| compound | space group | functional | result |
|---|---|---|---|
| Cs$_{4}$Ge(P$_{2}$S$_{6}$)$_{2}$ | C2/c | r²SCAN+rVV10 shifted to the HSE06 gap | refractive index at long wavelengths 2.09; electronic permittivity 4.37; refractive index at 589 nm 2.18; birefringence at long wavelengths 0.160; birefringence at 589 nm 0.187; Abbe number 17 |
| GaSnO$_{2}$F | P4mm | r²SCAN shifted to the HSE06 gap | refractive index at long wavelengths 2.01; electronic permittivity 4.04; refractive index at 589 nm 2.07; birefringence at long wavelengths 0.080; birefringence at 589 nm 0.088; Abbe number 22 |
| Rb$_{2}$Sr(SeO$_{3}$)$_{2}$ | R$\bar{3}$m | r²SCAN shifted to the HSE06 gap | refractive index at long wavelengths 1.71; electronic permittivity 2.91; refractive index at 589 nm 1.73; birefringence at long wavelengths 0.127; birefringence at 589 nm 0.137; Abbe number 42 |
| Tl2Ca2USe6 | C2/m | r²SCAN+rVV10 shifted to the HSE06 gap | refractive index at long wavelengths 2.58; electronic permittivity 6.66; refractive index at 589 nm 2.92; birefringence at long wavelengths 0.148; birefringence at 589 nm 0.234; onset of direct absorption at 1 per μm 2.36 eV |
| K2Pb2USe6 | C2/m | r²SCAN+rVV10 shifted to the HSE06 gap | refractive index at long wavelengths 2.61; electronic permittivity 6.81; refractive index at 589 nm 3.14; birefringence at long wavelengths 0.419; birefringence at 589 nm 0.919; onset of direct absorption at 1 per μm 2.21 eV |
| LuSeF | Pnma | r²SCAN shifted to the HSE06 gap | refractive index at long wavelengths 2.21; electronic permittivity 4.87; refractive index at 589 nm 2.29; birefringence at long wavelengths 0.202; birefringence at 589 nm 0.237; Abbe number 19 |
| KLi$_{2}$VCl$_{6}$ | R$\bar{3}$ | r²SCAN+U+rVV10 shifted to the HSE06 gap | refractive index at long wavelengths 1.68; electronic permittivity 2.83; refractive index at 589 nm 1.71; birefringence at long wavelengths 0.021; birefringence at 589 nm 0.025; Abbe number 29 |
| CuPt-type InGaAs$_{2}$ | - | r²SCAN+rVV10 shifted to the HSE06 gap | refractive index at long wavelengths 3.46; electronic permittivity 12.0; refractive index at 589 nm 3.94; birefringence at long wavelengths 0.061; birefringence at 589 nm 0.056; onset of direct absorption at 1 per μm 0.57 eV |
| Ba$_{2}$PaVO$_{6}$ | Fm$\bar{3}$m | r²SCAN shifted to the HSE06 gap | refractive index at long wavelengths 2.07; electronic permittivity 4.29; refractive index at 589 nm 2.12; onset of direct absorption at 1 per μm 3.57 eV; calculated onset above band gap 0.96 eV; onset of direct absorption at 10 per μm 4.24 eV |
| Cu$_{2}$MnSnSe$_{2}$S$_{2}$ | C2 | r²SCAN shifted to the HSE06 gap | refractive index at long wavelengths 2.93; electronic permittivity 8.60; refractive index at 589 nm 3.32; birefringence at long wavelengths 0.130; birefringence at 589 nm 0.343; onset of direct absorption at 1 per μm 1.13 eV |
| Y$_{2}$H$_{2}$IBr$_{3}$ | P3m1 | r²SCAN shifted to the HSE06 gap with spin–orbit coupling | refractive index at long wavelengths 2.15; electronic permittivity 4.61; refractive index at 589 nm 2.22; birefringence at long wavelengths 0.060; birefringence at 589 nm 0.076; Abbe number 20 |
| Na$_{3}$Mg$_{2}$H$_{7}$ | I4/mmm | r²SCAN shifted to the HSE06 gap | refractive index at long wavelengths 1.74; electronic permittivity 3.03; refractive index at 589 nm 1.79; birefringence at long wavelengths 0.009; birefringence at 589 nm 0.010; Abbe number 22 |
| CsNaNbF$_{6}$ | P$\bar{3}$1c | r²SCAN shifted to the HSE06 gap | refractive index at long wavelengths 1.42; electronic permittivity 2.01; refractive index at 589 nm 1.43; birefringence at long wavelengths 0.003; birefringence at 589 nm 0.003; onset of direct absorption at 1 per μm 7.95 eV |
| ilmenite-type CaSnO$_{3}$ | - | r²SCAN shifted to the HSE06 gap | refractive index at long wavelengths 1.85; electronic permittivity 3.42; refractive index at 589 nm 1.88; birefringence at long wavelengths 0.038; birefringence at 589 nm 0.041; Abbe number 42 |
| CsHgScBr$_{6}$ | P312 | r²SCAN+rVV10 shifted to the HSE06 gap | refractive index at long wavelengths 1.86; electronic permittivity 3.46; refractive index at 589 nm 1.93; birefringence at long wavelengths 0.048; birefringence at 589 nm 0.071; Abbe number 15 |
| TbHoZn$_{2}$As$_{2}$O$_{2}$ | P4mm | r²SCAN shifted to the HSE06 gap | refractive index at long wavelengths 3.03; electronic permittivity 9.15; refractive index at 589 nm 3.40; birefringence at long wavelengths 0.173; birefringence at 589 nm 0.331; onset of direct absorption at 1 per μm 2.45 eV |
| BaGeSe2 | C2/c | r²SCAN+rVV10 shifted to the HSE06 gap | refractive index at long wavelengths 2.65; electronic permittivity 7.03; refractive index at 589 nm 3.02; birefringence at long wavelengths 0.308; birefringence at 589 nm 0.359; onset of direct absorption at 1 per μm 2.27 eV |
| YAgS$_{2}$ | P3m1 | r²SCAN shifted to the HSE06 gap | refractive index at long wavelengths 2.45; electronic permittivity 6.00; refractive index at 589 nm 2.61; birefringence at long wavelengths 0.016; birefringence at 589 nm 0.025; Abbe number 12 |
| K$_{2}$PtO$_{3}$ | P6$_{3}$/mcm | r²SCAN shifted to the HSE06 gap | refractive index at long wavelengths 2.05; electronic permittivity 4.20; refractive index at 589 nm 2.11; birefringence at long wavelengths 0.319; birefringence at 589 nm 0.355; Abbe number 24 |
| Yb2(CN2)3 | R-3c | r²SCAN shifted to the HSE06 gap | refractive index at long wavelengths 1.96; electronic permittivity 3.84; refractive index at 589 nm 2.06; birefringence at long wavelengths 0.566; birefringence at 589 nm 0.632; Abbe number 11 |
| Li$_{2}$CuF$_{4}$ | P4$_{1}$22 | r²SCAN shifted to the HSE06 gap | refractive index at long wavelengths 1.43; electronic permittivity 2.03; refractive index at 589 nm 1.43; birefringence at long wavelengths 0.050; birefringence at 589 nm 0.053; Abbe number 83 |
| CsTlZnBr4 | P21/m | r²SCAN+rVV10 shifted to the HSE06 gap | refractive index at long wavelengths 1.91; electronic permittivity 3.65; refractive index at 589 nm 1.96; birefringence at long wavelengths 0.046; birefringence at 589 nm 0.051; Abbe number 25 |
| FrZnH$_{3}$ | P2$_{1}$/c | r²SCAN shifted to the HSE06 gap | refractive index at long wavelengths 1.73; electronic permittivity 3.01; refractive index at 589 nm 1.77; birefringence at long wavelengths 0.007; birefringence at 589 nm 0.010; Abbe number 26 |
| CsTi(C$_{2}$O$_{4}$)$_{2}$·5H$_{2}$O | P2$_{1}$/m | r²SCAN+U+rVV10 shifted to the HSE06 gap | refractive index at long wavelengths 1.65; electronic permittivity 2.74; refractive index at 589 nm 1.69; birefringence at long wavelengths 0.291; birefringence at 589 nm 0.342; Abbe number 20 |